{"formula": "PbGeSi4N8", "sg": "I-4", "xc": "GGA-PBEsol", "direction-averaged hole mass m_h (harmonic mean) [m_0]": 1.425}